r2SCAN-L run on Ag3Ba2O6Y (P4/mmm), at 4 GPa finished: mean atomic volume = 16.5 Å3/atom